hexagonal molybdenum phosphide [P-6m2, No. 187], slip by 1/3[11-20] on (0001) by r2SCAN meta-GGA → Burgers vector magnitude of the slip 3.236 angstrom